DFT results

GaGeBr (space group Cmcm) by r2SCAN meta-GGA -> D$_{calc}$ 4.44 g/cm^3, energy relative to competing phases -16 meV atom⁻¹, cohesive energy (E$_{coh}$) 3.13 eV atom⁻¹
Ho$_6$Cu$_{16}$Al$_7$ (space group Fm$\bar{3}$m) by r2SCAN meta-GGA -> D$_{calc}$ 8.03 g/cm^3, energy relative to competing phases -6 meV atom⁻¹, DOS at E$_F$ 0.46 per eV per atom
double perovskite Ca$_2$InTaO$_6$ by r2SCAN meta-GGA -> cell volume per atom 12.5 Å^3/atom
V$_8$O (space group I4/mmm), temperature: 300 by r2SCAN meta-GGA (remark: without scattering by electrons; metallic, and in good metals electrons carry most of the heat; the lattice part leaves out scattering by electrons, so may be too high) -> phonon thermal conductivity κ$_{ph}$ in the direction where it is highest, from the Boltzmann equation with r2SCAN at 300 K 43.90 W/m·K, direction-averaged phonon thermal conductivity of the isotopically pure crystal at 300 K from the Boltzmann transport equation with r2SCAN 43.08 W/m·K, κ$_{lat}$ along the a axis at 300 K from the phonon Boltzmann equation in r2SCAN 43.90 W/m·K, phonon thermal conductivity along b at 300 K from r²SCAN Boltzmann transport calculations 43.90 W/m·K, lattice thermal conductivity along the c axis at 300 K (BTE, r2SCAN) 41.35 W/m·K
Sc$_3$MoN$_4$ (space group I$\bar{4}$3m), wavelength: 355, thickness: 2000, diameter: 80, bias: 5, gap: HSE06, bands: semilocal by HSE06, with r²SCAN's spin-orbit correction -> theoretical energy gap of the photodiode's absorbing layer 1.61 eV
ScAlCO (space group R-3m), temperature: 300 by Boltzmann equation in PET-MAD, on a structure that the potential relaxed and DFT didn't -> proportion of lattice thermal conductivity due to interband phonon tunnelling at 300 K (Boltzmann transport, machine-learned interatomic potential) 0.87 %, 4-phonon scattering normalised by total scattering for heat-transporting modes at 300 K (phonon Boltzmann equation, MLFF) 6.1 %, κ-weighted median phonon MFP (MLIP, BTE, 300 K) 39.3 nm, aa component of the lattice thermal conductivity tensor at 300 K (phonon Boltzmann equation, ML interatomic potential) 32.90 W/m·K, lattice thermal conductivity κ$_b$ at 300 K from BTE calculations with an ML potential 32.90 W/m·K, c-axis κ$_{lat}$ at 300 K from Boltzmann transport with a machine-learned force field 16.54 W/m·K
SrGeSe$_2$ (space group Pmc2$_1$) by r2SCAN meta-GGA -> D$_{calc}$ 5.01 g/cm^3, energy relative to competing phases 50 meV atom⁻¹, cohesive energy (E$_{coh}$) 3.96 eV atom⁻¹
Lu2ZrO5 (space group Cmcm) by r2SCAN meta-GGA -> D$_{calc}$ 7.19 g/cm^3, energy relative to competing phases 40 meV atom⁻¹, cohesive energy (E$_{coh}$) 7.32 eV atom⁻¹
Li3V5O10 (space group P-1) by HSE06, on the structure from r²SCAN+U -> electronic dielectric constant 4.56
Cu$_2$GaBS$_4$ (space group I$\bar{4}$), carriers: electrons by HSE06 hybrid DFT -> minimum direct CB1–CB2 splitting near the CBM (HSE06, up to 5 eV) 0.03 eV
beta-Al2TiO5 (space group Cmcm) by HSE06, of the electrons alone, at long wavelengths -> birefringence 0.090, real part of the refractive index 1.905; vs experiment: refractive index = 2.06 (at 589 nm, greatest principal value)
Na2GeS3 (space group P21/c) by r2SCAN meta-GGA -> formation energy per atom -1.00 eV atom⁻¹
Pd$_3$Ge$_4$ (space group R$\bar{3}$m) by r2SCAN meta-GGA -> shear modulus 30 GPa, Young modulus 84 GPa
(31$\bar{2}$) La$_2$Al$_7$ surface (space group C2/m) by r2SCAN meta-GGA -> work function φ 3.68 eV
WCoB (space group Pnma) by r²SCAN, from the optical spectrum -> ħω_p (Drude) 1.95 eV
Rh$_4$ZnSi$_2$ (space group C2/m) by r²SCAN with the coupling to phonons -> electronic heat capacity coefficient γ$_{el}$ (r2SCAN functional) 7.40 mJ/(mol K²)
ScAl$_3$N$_4$ (space group Cm), temperature: 300, mass of: Sc, mass: 69.7 by Boltzmann equation in the hybrid HSE06, with Sc's mass set to 69.7 -> direction-averaged lattice thermal conductivity κ$_{lat}$ at 300 K from the HSE06 phonon BTE with one element's atomic mass altered 72.00 W/m·K, lattice thermal conductivity along the most conductive direction at 300 K from the Boltzmann transport equation (HSE06, atomic mass of one element changed) 92.88 W/m·K, HSE06 Boltzmann-transport lattice thermal conductivity κ$_l$ along the poorest-conducting direction at 300 K after mass substitution on one element 59.92 W/m·K, lattice thermal conductivity anisotropy ratio κ$_{max}$/κ$_{min}$ at 300 K (BTE, HSE06, one element's mass changed) 1.55, average isotopically pure lattice thermal conductivity at 300 K (BTE, HSE06, atomic mass of one element changed) 72.03 W/m·K, phonon ⟨Γ/ω⟩ at 300 K (HSE06, BTE, modified mass for one element) 0.34 %
BaW$_2$O$_6$ (space group C2/m) by HSE06 hybrid DFT -> formation energy per atom -2.37 eV atom⁻¹
YCrB$_4$ (space group Pbam), without spin polarization by r2SCAN meta-GGA -> D$_{calc}$ 5.25 g/cm^3, cohesive energy (E$_{coh}$) 6.06 eV atom⁻¹; vs experiment: YCrB4 (YCrB4 type, Pbam): density = 5.14 g/cm³
ruthenium tetraboride (space group Pmmn) by r2SCAN meta-GGA -> electrical resistivity of a square nanowire 8 nm wide at 300 K (r2SCAN, with any SOC correction) 36.2 uOhm cm, r2SCAN Drude scattering time τ of electrons at 300 K, including any SOC correction 30.6 fs, phonon contribution to the resistivity at 77 K from Ziman's formula with the r2SCAN functional and any spin-orbit coupling (SOC) correction 0.74 uOhm cm, ħω_p (r2SCAN, incl. any SOC correction) 2.57 eV, r2SCAN phonon-limited temperature coefficient of resistivity α at 300 K with any correction for spin-orbit coupling 0.554 % per K, r2SCAN electrical resistivity anisotropy ratio (max/min, including any SOC correction) 3.93
BaLuCuS$_3$ (space group Cmcm) by HSE06 hybrid DFT -> theoretical lowest direct bandgap 2.32 eV, theoretical E$_g$^SOC 2.07 eV
Y6TeO12 (space group R-3) by r2SCAN meta-GGA -> D$_{calc}$ 5.49 g/cm^3, energy relative to competing phases -42 meV atom⁻¹, cohesive energy (E$_{coh}$) 6.62 eV atom⁻¹
CaVO$_2$ (space group C2/m), temperature: 300 by Boltzmann equation in the hybrid HSE06 (remark: without scattering by spins) -> κ$_l$,avg (HSE06, T = 300 K) 18.9 W/m·K, HSE06-BTE phonon thermal conductivity at 300 K, minimised over all directions 15.74 W/m·K, HSE06 Boltzmann-transport lattice thermal conductivity anisotropy (highest/lowest direction) at 300 K 1.42
(100) Pd$_{13}$Te$_2$ surface (space group C2/m) by r2SCAN meta-GGA -> surface energy per unit area 1.30 J m⁻²